DFT results

| Compound | Symmetry | System | Functional | Remark | Result |
|---|---|---|---|---|---|
| NaYSSe | R3m | (11-20) surface, 6.0 Å film | r2SCAN+D3(BJ)-ATM | - | ionization potential (IP) 4.66 eV |
| rhombohedral ordered Cs2S0.5Se0.5 | R-3m, #166 | Cl_S, substituted fraction x = 1/4 | DFT (LDA) | doubtful: it includes the strain energy of another functional's geometry | energy of substitution -0.26 eV |
| monoclinic MoNbTa3S10 | Cm, #8 | - | r2SCAN+SOC | doubtful: the average over energy may be far from the value at the Fermi level itself, and can even change the other way | average DOS within approximately ±0.4 eV of the Fermi level 0.502 states/eV per atom |
| trigonal Ag2Ni7 | P-31m, #162 | - | rVV10 | - | average DOS within approximately ±0.4 eV of the Fermi level 1.412 states/eV per atom; spin polarization around the Fermi energy -60.48 %; largest atomic spin magnetic moment 0.601 μB |
| orthorhombic Ta4Ca4SO13 | Pmm2, #25 | intermediate pair | r2SCAN+rVV10 | - | computed largest gap near EF 1.807 eV; computed HOMO-LUMO energy gap ΔEHL 1.807 eV |
| hexagonal Al3NiPtPdZr3 | P-6, #174 | - | MACE-MPA-0 (machine-learned potential) | - | G_VRH 40.92 GPa; modulus of elasticity (Hill average) 111.3 GPa; highest Γ-point phonon frequency of the simulation cell 294.7 1/cm; Hill-averaged Poisson ratio 0.360; aggregate compressional wave velocity VP 4.956 km/s; transverse wave speed cT in a polycrystalline solid 2.316 km/s |
| ordered In0.5Ga0.5As | - | film, in (110) orientation,, about 8 Å thick, with antimony in place of the outermost arsenic | DFT-HSE06 | - | ionization potential (IP) 4.76 eV |
| trigonal SnGe2Se2Te | P3m1, #156 | - | DFT-PBEsol | - | single-crystal elastic constant C13 30.23 GPa; single-crystal elastic constant C33 55.54 GPa; single-crystal elastic constant C44 34.44 GPa; Hill-averaged Poisson ratio 0.242 |
| tetragonal GaIr2W | P4/mmm, #123 | (110)-oriented surface, 8.0-Å-thick slab | DFT-HSE06 | - | workfunction 4.75 eV |
| CaY2Se4 | P2/m | Te substituting for Se (5-fold site), 1 in 16 | DD-RSH-CAM | - | computed largest gap near EF 2.373 eV; computed HOMO-LUMO energy gap ΔEHL 2.373 eV |
| rhombohedral NbKO3 | R3m, #160 | Cs_K, substituted fraction x = 1/9 | DFT-HSE06 | doubtful: it includes the strain energy of another functional's geometry | energy of substitution 1.48 eV |
| rhombohedral ZnCaAsCl | R-3m, #166 | - | rVV10 | - | single-crystal elastic constant C13 20.75 GPa; single-crystal elastic constant C33 36.80 GPa; single-crystal elastic constant C44 16.60 GPa; Hill-averaged Poisson ratio 0.256 |
| monoclinic HfSc6MgN8 | C2/m, #12 | V_N× (next to 1 Mg and 5 Sc), 48-site supercell, all Δμ = 0 relative to the elemental phases | DFT-r2SCAN | - | E_form 3.76 eV |
| MgCu2O3 | Pmmn | C substituting for O (4-fold site), 1 in 24 | SOGGA11 | doubtful: it includes the strain energy of another functional's geometry | energy of substitution 4.90 eV |
| Al4Pt4Ba | - | film, in (101) orientation,, thickness: approx. 8 Å, indexing: ordered cell | BEEF-vdW | - | workfunction 4.39 eV |
| hexagonal NiCo | P-6m2, #187 | (11-20)-oriented surface, 7.3-Å-thick slab | BEEF-vdW | - | average DOS within approximately ±0.2 eV of the Fermi level 1.395 states/eV per atom; spin polarization around the Fermi energy -76.60 %; largest atomic spin magnetic moment 1.910 μB |